According to r²SCAN, Cd3Cl10P12Si13 in P31m has a formation energy from the elements of -0.60 eV atom⁻¹. According to r²SCAN, Bi4Rh6Sr in P-6m2 has a formation energy from the elements of -0.23 eV atom⁻¹.